Simulation summary

formula  symmetry  case  theory  remark  lowest formation energy of an AB + BA antisite defect pair [eV]
Cs2CuGaP2 (cesium copper gallium phosphide)  P42/m  elements: metals  r²SCAN  another defect is cheaper  2.10